* rhombohedral NbLi<sub>7</sub>O<sub>6</sub> (0001) surface (R3): r²SCAN E<sub>surf</sub> 0.63 J/m²
* fergusonite NbLaO<sub>4</sub>: r²SCAN optical dielectric constant 4.42, lowest optical phonon frequency at Γ 94 cm-1, highest optical phonon frequency for q → 0 including the nonanalytic term 826 cm-1